Calculated properties

Crystal  Space group  Case  Method  E_vac − EF [eV]
Ba2CuP2  C2/m  (201) surface  r²SCAN+rVV10  2.19